Calculated properties

1. orthorhombic MgSrBaS3 (space group Pnma, No. 62): r2SCAN+rVV10 electrons per atom (filled shells, Ba 5p) 6.0, band centre from the valence band top (filled shells, Ba 5p) -11.75 eV, electrons per atom (filled shells, S 3p) 5.5, band centre from the valence band top (filled shells, S 3p) -1.31 eV
2. monoclinic TiRbFrSe3 (space group C2/m, No. 12): r2SCAN+rVV10 electrons per atom (filled shells, Rb 4p) 6.0, band centre from the valence band top (filled shells, Rb 4p) -10.11 eV, electrons per atom (filled shells, Ti 3d) 2.7, band centre from the valence band top (filled shells, Ti 3d) -1.56 eV, electrons per atom (filled shells, Se 4p) 4.9, band centre from the valence band top (filled shells, Se 4p) -1.29 eV
3. tetragonal AlPd3Y2Si4 (space group P-4m2, No. 115): r2SCAN meta-GGA electrons per atom (filled shells, Y 4d) 2.1, band centre from the Fermi level (filled shells, Y 4d) -2.76 eV, electrons per atom (filled shells, Pd 4d) 9.2, band centre from the Fermi level (filled shells, Pd 4d) -4.34 eV, electrons per atom (filled shells, Al 3p) 2.2, band centre from the Fermi level (filled shells, Al 3p) -4.61 eV
4. Zr2NbRu3 (space group Cmmm): r2SCAN meta-GGA electrons per atom (filled shells, Zr 4d) 2.9, band centre from the Fermi level (filled shells, Zr 4d) -3.28 eV, electrons per atom (filled shells, Nb 4d) 4.0, band centre from the Fermi level (filled shells, Nb 4d) -3.40 eV, electrons per atom (filled shells, Ru 4d) 7.3, band centre from the Fermi level (filled shells, Ru 4d) -3.23 eV
5. trigonal ReThBr (space group P-3m1, No. 164): r2SCAN+rVV10 electrons per atom (filled shells, Th 6d) 2.6, band centre from the Fermi level (filled shells, Th 6d) -3.03 eV, electrons per atom (filled shells, Th 5f) 0.5, band centre from the Fermi level (filled shells, Th 5f) -2.37 eV, electrons per atom (filled shells, Re 5d) 5.9, band centre from the Fermi level (filled shells, Re 5d) -2.94 eV
6. monoclinic europium calcium oxyborate (Ca4EuO(BO3)3) (space group Cm, No. 8): r2SCAN meta-GGA electrons per atom (filled shells, O 2p) 5.1, band centre from the valence band top (filled shells, O 2p) -2.82 eV
7. tetragonal Al4Cu3Pd (space group P4/mmm, No. 123): r2SCAN meta-GGA electrons per atom (filled shells, Pd 4d) 9.4, band centre from the Fermi level (filled shells, Pd 4d) -4.51 eV, electrons per atom (filled shells, Cu 3d) 9.7, band centre from the Fermi level (filled shells, Cu 3d) -4.47 eV, electrons per atom (filled shells, Al 3p) 2.5, band centre from the Fermi level (filled shells, Al 3p) -4.74 eV
8. trigonal Zn2Pt2CaSr (space group P-3m1, No. 164): r2SCAN meta-GGA electrons per atom (filled shells, Pt 5d) 9.5, band centre from the Fermi level (filled shells, Pt 5d) -3.01 eV, electrons per atom (filled shells, Zn 3d) 10, band centre from the Fermi level (filled shells, Zn 3d) -7.44 eV
9. SnGe2Si (space group I-42d): r2SCAN meta-GGA electrons per atom (filled shells, Sn 5s) 1.3, band centre from the valence band top (filled shells, Sn 5s) -7.84 eV, electrons per atom (filled shells, Sn 5p) 2.4, band centre from the valence band top (filled shells, Sn 5p) -3.35 eV, electrons per atom (filled shells, Ge 4s) 1.3, band centre from the valence band top (filled shells, Ge 4s) -9.21 eV
10. hexagonal Al2FeZr3Hf3 (space group P-62m, No. 189): r2SCAN meta-GGA electrons per atom (filled shells, Hf 5d) 3.0, band centre from the Fermi level (filled shells, Hf 5d) -1.59 eV, electrons per atom (filled shells, Zr 4d) 3.1, band centre from the Fermi level (filled shells, Zr 4d) -1.40 eV, electrons per atom (filled shells, Fe 3d) 6.9, band centre from the Fermi level (filled shells, Fe 3d) -1.92 eV
11. tetragonal NbK2O3F (space group I4mm, No. 107): r2SCAN meta-GGA electrons per atom (filled shells, F 2p) 5.7, band centre from the valence band top (filled shells, F 2p) -3.33 eV
12. tetragonal ZnRhNi2N (space group P4/mmm, No. 123): r2SCAN meta-GGA electrons per atom (filled shells, N 2p) 4.2, band centre from the Fermi level (filled shells, N 2p) -7.03 eV
13. monoclinic PuLaK2O4 (space group P2/m, No. 10): r2SCAN+U electrons per atom (filled shells, Pu 6d) 1.2, band centre from the valence band top (filled shells, Pu 6d) -3.94 eV, electrons per atom (filled shells, Pu 5f) 5.2, band centre from the valence band top (filled shells, Pu 5f) -0.65 eV, electrons per atom (filled shells, O 2p) 4.9, band centre from the valence band top (filled shells, O 2p) -3.50 eV
14. orthorhombic PtTbGe2 (space group Immm, No. 71): r2SCAN meta-GGA electrons per atom (filled shells, Ge 4p) 2.8, band centre from the Fermi level (filled shells, Ge 4p) -3.75 eV
15. monoclinic PaGa2KBr8 (space group P2/m, No. 10): r2SCAN+rVV10 electrons per atom (filled shells, Pa 5f) 1.6, band centre from the valence band top (filled shells, Pa 5f) -2.51 eV, electrons per atom (filled shells, Br 4p) 5.2, band centre from the valence band top (filled shells, Br 4p) -2.73 eV
16. tetragonal Ni14GeAs (space group P4/mmm, No. 123): r2SCAN meta-GGA electrons per atom (filled shells, As 4s) 1.7, band centre from the Fermi level (filled shells, As 4s) -12.71 eV, electrons per atom (filled shells, As 4p) 3.7, band centre from the Fermi level (filled shells, As 4p) -5.78 eV